B3N2As (No. 156), P = 8 GPa / GFN1-xTB (tight binding) / volume per atom: 8.1 Å^3/atom